{"compound": "tetragonal AgCdCsTe₂", "space_group": "I4̄m2", "method": "r2SCAN+rVV10", "electron effective mass for density of states calculations [mₑ]": 0.20, "effective density of states in the conduction band at room temperature [per cm³]": 2.2e+18, "energy separation to the next conduction band [eV]": 1.02, "hole effective mass [mₑ]": 0.91, "hole DOS mass mdh [mₑ]": 2.9, "effective density of states in the valence band at room temperature [per cm³]": 1.3e+20}